Calculations on bulk ZnO (P63mc) in which molybdenum occupies 6.25% of the zinc positions (impurity density 2.6×10²¹ cm⁻³) (periodic array of neutral dopants, undoped r2SCAN lattice, site symmetry m, no SOC) with TASK on r2SCAN geometries (remark: not checked against measurements; another form is close in energy, and other methods may prefer it; dopant states pin the Fermi level, so the carrier count is an estimate) yield a calculated centroid of the second-lowest majority-spin impurity band in the band gap, measured from the valence band maximum of 1.73 eV, a calculated onset of the second-lowest majority-spin impurity band in the band gap above the VBM of 1.63 eV, a calculated top of the second-lowest majority-spin impurity band in the band gap, measured from the valence-band maximum of 1.80 eV, an occupation of the second-lowest majority-spin in-gap impurity band of 100 %, a Mo-projected weight of the second-lowest majority-spin impurity band within the bandgap of 74 % and a fraction of the second-lowest majority-spin in-gap impurity band localized on the neighbors of Mo of 17 %.
With LAK on r2SCAN geometries, we obtain for β-Ga2O3 (C2/m) with Se on 4.17% of the Ga sites (1.6×10²¹ cm⁻³) (periodic array of neutral dopants, site beside 4 O, at the undoped r2SCAN lattice, site symmetry m, no spin-orbit coupling) (remark: not checked against measurements; another form is close in energy, and other methods may prefer it) a calculated centroid of the second-lowest majority-spin impurity band in the band gap, measured from the valence band maximum of 1.76 eV, a calculated onset of the second-lowest majority-spin impurity band in the band gap above the VBM of 1.72 eV, a calculated top of the second-lowest majority-spin impurity band in the band gap, measured from the valence-band maximum of 1.79 eV, an occupation of the second-lowest majority-spin in-gap impurity band of 100 %, a Se-projected weight of the second-lowest majority-spin impurity band within the bandgap of 45 % and a fraction of the second-lowest majority-spin in-gap impurity band localized on the neighbors of Se of 40 %.
With HSE06 on r2SCAN geometries, we obtain for AlN (P63mc) with Te on 2.78% of the N sites (1.3×10²¹ cm⁻³) (periodic array of neutral dopants, at the undoped r2SCAN lattice, site symmetry m, no spin-orbit coupling) (remark: not checked against measurements; the valence band edge is ill-defined) a calculated centroid of the second-lowest majority-spin impurity band in the band gap, measured from the valence band maximum of 0.80 eV, a calculated onset of the second-lowest majority-spin impurity band in the band gap above the VBM of 0.59 eV, a calculated top of the second-lowest majority-spin impurity band in the band gap, measured from the valence-band maximum of 1.10 eV, an occupation of the second-lowest majority-spin in-gap impurity band of 100 %, a Te-projected weight of the second-lowest majority-spin impurity band within the bandgap of 42 % and a fraction of the second-lowest majority-spin in-gap impurity band localized on the neighbors of Te of 7 %.